Simulation summary

RhAg₂In (P4/mmm) by PBEsol → D(E) averaged from about 0.4 eV below to about 0.4 eV above EF 0.277 states/eV per atom
Pt2NiCu5 (Pbam), neutral Cu-on-Pt antisite, 32-atom cell by HSE06 → D(E) averaged from about 0.4 eV below to about 0.4 eV above EF 0.363 states/eV per atom